DFT results

## Ag1 Cl2 K1 (space group P-4m2)
PET-MAD-S 1.6 (machine-learned potential) results
remark: doubtful
volume: 26.7 A^3/atom

## Bi1 In1 O6 Sb1 Sc1 (space group R3)
r2SCAN results
⟨ε∞⟩: 4.590
long-wavelength index of refraction (isotropic average): 2.142
birefringence (ne − no): -0.087